self-supporting (110)-cut sheet of orthorhombic HfO2 (polar space group Pmn2_1, No. 31) made up of 2 layers of cations, bare slab, Miller indices for a 3.4 × 5.1 × 3.8 Å cell; r2SCAN+rVV10 (remark: not checked against measurements); mid-film polar off-centering as a proportion of bulk, measured along the bulk off-centering direction 101 %; in-plane cation–anion polar displacement magnitude δ_∥ at the film center 0.317 Å; out-of-plane polar displacement of cations relative to anions at the film centre (magnitude) 0.000 Å